Calculated properties

Formula; Case; Theory; Remark; ¹⁷O Fermi contact term [MHz]; A_dip(¹⁷O) (A∥ = A_iso + 2A_dip) [MHz]
alpha-quartz silicon(IV) oxide; copper substitutional on silicon, charge -2, spin 1/2, about C2 symmetry, nucleus: O with 2 Si at 1.61 to 1.65 Å, 4.4 Å from the atom with the most spin, mean of 2 alike; r²SCAN on HSE06 geometries; in a test radical the isotropic part was over 25% off the all-electron value; -0.81; -0.68